monoclinic MgCa₂B₂O₆ (C2/m) | PBEsol | mean distance d_avg of the 9 nearest atoms from the Ca site: 2.535 Å